r²SCAN predicts that Al replacing Si at the coincidence interface between tetragonal MoSi2 (110) and body-centred cubic Ta (110) (areal solute density 1/1.06 nm⁻², commensurate 3:7 surface cells, θ = 24.7°, ε(Ta) = 1.4%, -3.1%) (remark: not checked against measurements; an idealized interface, with no sites tried inside the Ta; the conductor would break within itself first) has a surface segregation energy of a substitutional solute from bulk MoSi2 onto the MoSi2 fracture surface (< 0 when bound) of -0.27 eV.